Computed values

formula, space group, system, theory, weighted surface energy of the Wulff shape [J/m²], flatness of the Wulff polyhedron, elongation of the equilibrium morphology, particle sphericity from the Wulff construction, E_f of a 5 nm nanoparticle [eV per atom], proportion of the equilibrium crystal habit covered by {211} faces [%]
Sc₅Hf₅Ge₆, Amm2, face: (2 1 1), r²SCAN, 1.70, 1.07, 1.04, 0.95, -0.539, 13